DFT results

compound; system; functional; remark; result
clean Ru(0001); "Cl atom (bonded to Si, and to Ru of the surface; one of 3 alike) of intact adsorbed SiHCl3, adsorbate coverage of 0.99 per nm²"; RPBE ΔSCF on r2SCAN+rVV10 geometries; "not checked against measurements; at best metastable, as a reacted form is lower"; core-level Cl 2p3/2 binding-energy shift (relative to Cl bonded to Si in gaseous SiHCl3, after adding the adsorbate-free surface's work function) -1.00 eV
bare, unpassivated (110) NiAl; Cl atom (bonded to Al and 2 Ni of the surface) of reacted GeCl4 (split into Cl3Ge (on Al and Ni) and Cl (on Al and Ni)), adsorbate coverage of 1.08 per nm²; RPBE ΔSCF on r2SCAN+rVV10 geometries; "not checked against measurements; other products may be lower"; core-level Cl 2p3/2 binding-energy shift (relative to Cl bonded to Ge in gaseous GeCl4, after adding the adsorbate-free surface's work function) -2.89 eV